Computed values

Q: What does r2SCAN+rVV10 give for a rutile TiO2 supercell (8 formula units) containing 1 oxygen vacancy and 1 Mg substituting for Ti (most energetically favorable configuration examined, (110) film with +2% biaxial misfit strain, symmetry P1) (remark: not checked against measurements; for one orientation of the dopants)?
A: The effective number of neighbours coordinating titanium is 5.2, the maximum atomic displacement of Ti relative to its ideal position is 0.40 Å and the maximum atomic displacement of O relative to its ideal position is 0.21 Å.

Q: What does r2SCAN+rVV10 give for a rutile TiO2 supercell (8 formula units) containing 1 interstitial H plus 1 Al substituting for Ti (lowest-energy configuration found, (101) film coherently strained to RuO2, space group P1) (remark: not checked against measurements; for one orientation of the dopants)?
A: The effective number of neighbours coordinating titanium is 5.8, the maximum atomic displacement of Ti relative to its ideal position is 0.21 Å, the maximum atomic displacement of O relative to its ideal position is 0.25 Å, the mean bond distance around H is 0.985 Å, the shortest H–ligand distance is 0.985 Å and the effective number of neighbours coordinating hydrogen is 1.